formula	case	theory	mean Bader charge of Ca [e]	mean Bader charge of Hf [e]	mean Bader charge of Zr [e]	mean Bader charge of O [e]
calcium-doped Hf0.5Zr0.5O2 in the polar Pca2_1 phase, Ca on 6.25% of cation sites with compensating V_O on 3.12% of O sites	(111) film, 0% biaxial strain, one Hf15Zr15Ca2O62 SQS	r2SCAN+rVV10	1.58	2.72	2.68	-1.36